First-principles data

Compound  System  Theory  Remark  Activation barrier (from the adsorbed state) [eV]
clean Ru(0001) surface  reaction HfCp(NMe2)3 → Hf(C5H5)(NMe2)2* + NMe2* (HfCp(NMe2)3 = (cyclopentadienyl)tris(dimethylamido)hafnium) at a full inhibitor layer of (dimethylamino)trimethylsilane (bound by SiMe3(NMe2) → SiC5H14N* + ½ H2; 1.9 per nm²), 1.57 nm² supercell  optB88-vdW//r2SCAN+rVV10  not checked against measurements; from a constrained structure, not a true saddle; the inhibitors move aside, over an unknown barrier  2.34